Computed values

3C-SiC, V_{Si}–Hᵢ, in its lowest form at each charge; r2SCAN (remark: the spin is unsure; not checked against measurements); relaxation volume in charge state -1 with the Fermi level at the valence band maximum: 3.0 Å³; relaxation volume in charge state -1 with the Fermi level at the conduction band minimum: 3.5 Å³; strain derivative of the defect formation energy, dE_f/dε, for biaxial tension in the (001) plane, q = -1, E_F at the VBM: -58 meV/%; strain derivative of the defect formation energy for uniaxial stress along [110] (tensile strain positive), charge state -1, E_F at the VBM, minimum over defect orientations: -42 meV/%; maximum strain derivative of the defect formation energy over orientations, uniaxial tension along [110], charge state -1, Fermi level at the VBM: -20 meV/%
zinc-blende InP (F-43m), C on P's site next to Se on P's site, in its lowest form at each charge; HSE06; defect relaxation volume for q = 0: -14.9 Å³; lower bound over defect orientations of the formation energy change per unit tensile biaxial strain in the (001) plane, defect charge 0: 54 meV/%; (dE_f/dε_∥)_max over orientations, (001) biaxial strain, tension positive, q = 0: 63 meV/%; lowest slope of formation energy vs. tensile strain among defect orientations, uniaxial stress along [110], charge 0: 22 meV/%; strain derivative of the defect formation energy for uniaxial stress along [110] (tensile strain positive), charge state 0, maximum over defect orientations: 32 meV/%
monoclinic HfO₂ (P2₁/c), C_{O}–S_{O}, in its lowest form at each charge; DD-r2SCAN (remark: not checked against measurements); relaxation volume in charge state -2 with the Fermi level at the valence band maximum: 13.4 Å³; relaxation volume in charge state -2 with the Fermi level at the conduction band minimum: 10.9 Å³; strain derivative of the defect formation energy, dE_f/dε, for biaxial tension in the (001) plane, q = -2, E_F at the VBM: -425 meV/%; first derivative of the defect formation energy with respect to tensile strain, [100] uniaxial stress, q = -2, Fermi level pinned at the top of the valence band: -154 meV/%
zinc-blende GaAs (F-43m), N on As's site next to a vacancy of Ga, in its lowest form at each charge; HSE06; relaxation volume in charge state -3 with the Fermi level at the valence band maximum: -31.4 Å³; relaxation volume in charge state -3 with the Fermi level at the conduction band minimum: -88.1 Å³; strain derivative of the defect formation energy, dE_f/dε, for biaxial tension in the (001) plane, q = -3, E_F at the VBM: 163 meV/%; strain derivative of the defect formation energy for uniaxial stress along [110] (tensile strain positive), charge state -3, E_F at the VBM, minimum over defect orientations: 52 meV/%; maximum strain derivative of the defect formation energy over orientations, uniaxial tension along [110], charge state -3, Fermi level at the VBM: 108 meV/%
HfZrO₄ (Pc), F_{O}–La_{Hf}, an ordered alloy, in its lowest form at each charge; HSE06 (remark: not checked against measurements); relaxation volume in charge state -1 with the Fermi level at the valence band maximum: 16.3 Å³; relaxation volume in charge state -1 with the Fermi level at the conduction band minimum: 14.5 Å³
zincite (ZnO), Cu_{Zn}–Sn_{Zn}, in its lowest form at each charge; DD-r2SCAN (remark: not checked against measurements); relaxation volume in charge state +2 with the Fermi level at the valence band maximum: 11.6 Å³; relaxation volume in charge state +2 with the Fermi level at the conduction band minimum: 16.5 Å³; strain derivative of the defect formation energy, dE_f/dε, for biaxial tension in the (001) plane, q = +2, E_F at the VBM: -148 meV/%; strain derivative of the defect formation energy for uniaxial stress along [100] (tensile strain positive), charge state +2, E_F at the VBM, minimum over defect orientations: -47 meV/%; maximum strain derivative of the defect formation energy over orientations, uniaxial tension along [100], charge state +2, Fermi level at the VBM: -29 meV/%
alpha-Al₂O₃ (R3̄c), Cl_{O}–N_{O}, in its lowest form at each charge; HSE06 (remark: not checked against measurements); defect relaxation volume for q = 0: 13.8 Å³; dE_f/dε for biaxial strain in the (001) plane, tension positive, q = 0: -349 meV/%; lowest slope of formation energy vs. tensile strain among defect orientations, uniaxial stress along [100], charge 0: -137 meV/%; strain derivative of the defect formation energy for uniaxial stress along [100] (tensile strain positive), charge state 0, maximum over defect orientations: -105 meV/%
hexagonal GaN, Be_{Ga}–O_{N}, in its lowest form at each charge; DD-r2SCAN (remark: not checked against measurements); defect relaxation volume for q = 0: -5.8 Å³; dE_f/dε for biaxial strain in the (001) plane, tension positive, q = 0: 177 meV/%; dE_f/dε (uniaxial stress ∥ [100], tensile ε > 0, q = 0): 60 meV/%
hafnon (HfSiO₄), La_{Hf}–Ti_{Hf}, in its lowest form at each charge; DD-r2SCAN (remark: not checked against measurements); relaxation volume in charge state -1 with the Fermi level at the valence band maximum: 11.4 Å³; relaxation volume in charge state -1 with the Fermi level at the conduction band minimum: 7.5 Å³; strain derivative of the defect formation energy, dE_f/dε, for biaxial tension in the (001) plane, q = -1, E_F at the VBM: -213 meV/%; strain derivative of the defect formation energy for uniaxial stress along [100] (tensile strain positive), charge state -1, E_F at the VBM, minimum over defect orientations: -103 meV/%; maximum strain derivative of the defect formation energy over orientations, uniaxial tension along [100], charge state -1, Fermi level at the VBM: -100 meV/%
beta-Ga₂O₃, Ca_{Ga}–Hᵢ, in its lowest form at each charge; HSE06 (remark: not checked against measurements); relaxation volume in charge state +1 with the Fermi level at the valence band maximum: 14.1 Å³; relaxation volume in charge state +1 with the Fermi level at the conduction band minimum: 21.6 Å³
CaF₂ (Fm3̄m), Na_{Ca}–Hᵢ, in its lowest form at each charge; r2SCAN (remark: not checked against measurements); defect relaxation volume for q = 0: 3.9 Å³; lower bound over defect orientations of the formation energy change per unit tensile biaxial strain in the (001) plane, defect charge 0: -68 meV/%; (dE_f/dε_∥)_max over orientations, (001) biaxial strain, tension positive, q = 0: -13 meV/%; lowest slope of formation energy vs. tensile strain among defect orientations, uniaxial stress along [110], charge 0: -45 meV/%; strain derivative of the defect formation energy for uniaxial stress along [110] (tensile strain positive), charge state 0, maximum over defect orientations: 9 meV/%
sinoite (Si₂N₂O), P_{Si}–P_{Si}, in its lowest form at each charge; r2SCAN (remark: the pair may not be bound; not checked against measurements); relaxation volume in charge state +2 with the Fermi level at the valence band maximum: -16.3 Å³; relaxation volume in charge state +2 with the Fermi level at the conduction band minimum: 5.0 Å³; strain derivative of the defect formation energy, dE_f/dε, for biaxial tension in the (001) plane, q = +2, E_F at the VBM: 247 meV/%; first derivative of the defect formation energy with respect to tensile strain, [100] uniaxial stress, q = +2, Fermi level pinned at the top of the valence band: 114 meV/%
w-AlN, Zn_{Al}–V_{Al}, in its lowest form at each charge; r2SCAN (remark: the pair may not be bound; not checked against measurements); relaxation volume in charge state -2 with the Fermi level at the valence band maximum: 8.0 Å³; relaxation volume in charge state -2 with the Fermi level at the conduction band minimum: -5.5 Å³; strain derivative of the defect formation energy, dE_f/dε, for biaxial tension in the (001) plane, q = -2, E_F at the VBM: -403 meV/%; strain derivative of the defect formation energy for uniaxial stress along [100] (tensile strain positive), charge state -2, E_F at the VBM, minimum over defect orientations: -167 meV/%; maximum strain derivative of the defect formation energy over orientations, uniaxial tension along [100], charge state -2, Fermi level at the VBM: -132 meV/%
α-quartz SiO2 (P3221), Zr on Si's site next to Zr on Si's site, in its lowest form at each charge; HSE06 (remark: the pair may not be bound; not checked against measurements); defect relaxation volume for q = 0: 42.9 Å³; dE_f/dε for biaxial strain in the (001) plane, tension positive, q = 0: -170 meV/%; lowest slope of formation energy vs. tensile strain among defect orientations, uniaxial stress along [100], charge 0: -119 meV/%; strain derivative of the defect formation energy for uniaxial stress along [100] (tensile strain positive), charge state 0, maximum over defect orientations: -57 meV/%
zinc-blende AlAs (F-43m), Te on As's site next to interstitial H, in its lowest form at each charge; r2SCAN (remark: not checked against measurements); defect relaxation volume for q = 0: 12.4 Å³; dE_f/dε for biaxial strain in the (001) plane, tension positive, q = 0: -62 meV/%; dE_f/dε (uniaxial stress ∥ [110], tensile ε > 0, q = 0): -30 meV/%
cubic Y₂O₃, Hf_{Y}–Hᵢ, in its lowest form at each charge; HSE06 (remark: the pair may not be bound; not checked against measurements); relaxation volume in charge state +2 with the Fermi level at the valence band maximum: -3.1 Å³; relaxation volume in charge state +2 with the Fermi level at the conduction band minimum: 6.2 Å³; (dE_f/dε_∥)_min over orientations, (001) biaxial strain, tension positive, q = +2, E_F = E_VBM: 19 meV/%; biaxial strain coefficient of the defect formation energy ((001) plane, tensile positive), highest value over all orientations, charge state +2, Fermi energy at the valence-band edge: 46 meV/%; strain derivative of the defect formation energy for uniaxial stress along [110] (tensile strain positive), charge state +2, E_F at the VBM, minimum over defect orientations: -9 meV/%; maximum strain derivative of the defect formation energy over orientations, uniaxial tension along [110], charge state +2, Fermi level at the VBM: 36 meV/%
rhombohedral LaAlO₃ (R3̄c), Ni_{Al}, in its lowest form at each charge; HSE06 (remark: rough, as the host's stress is far from linear; not checked against measurements); relaxation volume in charge state +1 with the Fermi level at the valence band maximum: -0.8 Å³; relaxation volume in charge state +1 with the Fermi level at the conduction band minimum: -2.3 Å³; strain derivative of the defect formation energy, dE_f/dε, for biaxial tension in the (001) plane, q = +1, E_F at the VBM: 7 meV/%; first derivative of the defect formation energy with respect to tensile strain, [100] uniaxial stress, q = +1, Fermi level pinned at the top of the valence band: 1 meV/%
BN (F-43m), C on B's site next to O on N's site, in its lowest form at each charge; r2SCAN (remark: not checked against measurements); relaxation volume in charge state +1 with the Fermi level at the valence band maximum: 1.3 Å³; relaxation volume in charge state +1 with the Fermi level at the conduction band minimum: 1.8 Å³; strain derivative of the defect formation energy, dE_f/dε, for biaxial tension in the (001) plane, q = +1, E_F at the VBM: -49 meV/%; strain derivative of the defect formation energy for uniaxial stress along [110] (tensile strain positive), charge state +1, E_F at the VBM, minimum over defect orientations: -102 meV/%; maximum strain derivative of the defect formation energy over orientations, uniaxial tension along [110], charge state +1, Fermi level at the VBM: 53 meV/%
cubic Sc₂O₃, Cuᵢ, in the lowest form on its migration path; PBEsol (remark: a rival form or path lies close; not checked against measurements); relaxation volume in charge state +2 with the Fermi level at the valence band maximum: 8.6 Å³; relaxation volume in charge state +2 with the Fermi level at the conduction band minimum: 10.6 Å³
zinc-blende GaSb (F-43m), vacancy of Ga, in its lowest form at each charge; r2SCAN (remark: not checked against measurements); relaxation volume in charge state -2 with the Fermi level at the valence band maximum: -22.1 Å³; relaxation volume in charge state -2 with the Fermi level at the conduction band minimum: -67.3 Å³; strain derivative of the defect formation energy, dE_f/dε, for biaxial tension in the (001) plane, q = -2, E_F at the VBM: 85 meV/%; strain derivative of the defect formation energy for uniaxial stress along [110] (tensile strain positive), charge state -2, E_F at the VBM, minimum over defect orientations: 18 meV/%; maximum strain derivative of the defect formation energy over orientations, uniaxial tension along [110], charge state -2, Fermi level at the VBM: 64 meV/%
zinc-blende GaP (F-43m), Cd on Ga's site next to Cd on Ga's site, in its lowest form at each charge; r2SCAN (remark: the pair may not be bound; not checked against measurements); relaxation volume in charge state -2 with the Fermi level at the valence band maximum: 18.4 Å³; relaxation volume in charge state -2 with the Fermi level at the conduction band minimum: 24.5 Å³; (dE_f/dε_∥)_min over orientations, (001) biaxial strain, tension positive, q = -2, E_F = E_VBM: -121 meV/%; biaxial strain coefficient of the defect formation energy ((001) plane, tensile positive), highest value over all orientations, charge state -2, Fermi energy at the valence-band edge: -104 meV/%; strain derivative of the defect formation energy for uniaxial stress along [110] (tensile strain positive), charge state -2, E_F at the VBM, minimum over defect orientations: -60 meV/%; maximum strain derivative of the defect formation energy over orientations, uniaxial tension along [110], charge state -2, Fermi level at the VBM: -47 meV/%
diamond-cubic Ge, Al_{Ge}–As_{Ge}, in its lowest form at each charge; DD-r2SCAN; defect relaxation volume for q = 0: 2.9 Å³; dE_f/dε for biaxial strain in the (001) plane, tension positive, q = 0: -17 meV/%; lowest slope of formation energy vs. tensile strain among defect orientations, uniaxial stress along [110], charge 0: -10 meV/%; strain derivative of the defect formation energy for uniaxial stress along [110] (tensile strain positive), charge state 0, maximum over defect orientations: -7 meV/%
monoclinic ZrO₂, Sc_{Zr}–Sc_{Zr}, in its lowest form at each charge; HSE06 (remark: not checked against measurements); defect relaxation volume for q = 0: -1.2 Å³; dE_f/dε for biaxial strain in the (001) plane, tension positive, q = 0: -4 meV/%; dE_f/dε (uniaxial stress ∥ [100], tensile ε > 0, q = 0): -17 meV/%
beta-Si₃N₄ (P6₃/m), C_{N}–Ge_{Si}, in its lowest form at each charge; DD-r2SCAN (remark: not checked against measurements); relaxation volume in charge state -1 with the Fermi level at the valence band maximum: 7.5 Å³; relaxation volume in charge state -1 with the Fermi level at the conduction band minimum: 5.3 Å³; strain derivative of the defect formation energy, dE_f/dε, for biaxial tension in the (001) plane, q = -1, E_F at the VBM: -166 meV/%; strain derivative of the defect formation energy for uniaxial stress along [100] (tensile strain positive), charge state -1, E_F at the VBM, minimum over defect orientations: -82 meV/%; maximum strain derivative of the defect formation energy over orientations, uniaxial tension along [100], charge state -1, Fermi level at the VBM: 21 meV/%